DFT results

At the SevenNet-0 (machine-learned potential) level, TiWGe2Si2 in F222 shows a ΔE$_f$ of -0.38 eV per atom.